Computed values

Sn7Ge5Si4 (P1), Sn_Ge^× defect (next to 1 Ge and 3 Sn), vs. pure elements, 32 atoms/cell / PBEsol / E_f: 0.11 eV
IrNiSe4 (C2/m), two-dimensional (2D) nanosheet, 1 monolayer / HSE06+D3(BJ) / calculated electronic band gap: 0.00 eV
RbScO2, (110) film, about 10 Å thick (on the ordered crystal's own axes) / HISS / E_vac − E_CBM: 1.13 eV
In2AlN3 (P-3m1), (10-10) surface, 8.2 Å film / SG4 (remark: doubtful: it includes the strain energy of another functional's geometry) / surface energy: 2.13 J/m²
Zr2Rh2Ag (P4/mbm) / PBEsol / ΔHf: -0.58 eV atom⁻¹
Mo3VS3Se5 (P3m1), Al_Mo defect (site 1 of 3), 1 of 9 replaced / rVV10 / mean density of states in a window of roughly ±0.4 eV centred on EF: 0.408 states/eV per atom / spin polarization ratio near the Fermi energy: -12.90 % / total magnetic moment per cell: 2.081 μ_B / highest spin magnetic moment among all atomic sites: 0.767 μ_B
La3MnGaS7 (P63) / B1WC (remark: not the ground state) / magnetization M: 0.42 μB/atom
K2HOBr (P21/m) / HSE06 / atomic volume: 23.6 Å^3/atom
NiCu2Al2, slab model of the (0001) surface, ~10 Å thick, indexed on the ordered crystal's axes, outermost Al replaced by Mn / WC / mean density of states in a window of roughly ±0.2 eV centred on EF: 0.951 states/eV per atom / spin polarization ratio near the Fermi energy: -27.38 % / highest spin magnetic moment among all atomic sites: 3.470 μ_B
Ba4BiP (P4/mmm), neutral Bi vacancy, 24-atom cell, from the pure elements / r2SCAN+rVV10 / E_f: 3.71 eV
Au6Cu3Ga2 (P-1) / r²SCAN / K0: 129 GPa
Ba3GeO (100) surface (Pnma), t_film = 11.3 Å / PBEsol / ionization potential (IP): 1.83 eV